DFT results

Q: What does r²SCAN+U give for orthorhombic KCrCl3 (Ibam, no. 72)?
A: The magnetization M is 0.80 μB/atom.